Calculated properties

Compound & Symmetry & Theory & Result \\
\hline
AgAuF6 & P42/mcm, #132 & DFT (PBE) & density 6.05 g/cm³; energy above competing phases 31 meV/atom; cohesive energy 2.59 eV/atom \\
Ni7Cu3Te2 & P-4m2 & DFT (PBE) & volume 15 Å³ per atom \\
NaVWO6 & Cm, #8 & hybrid DFT (HSE06) & theoretical band gap 4.5 eV \\
Mn3Ir4 & Cmcm, #63 & DFT (r2SCAN) & net magnetic moment 0.0 μB per atom \\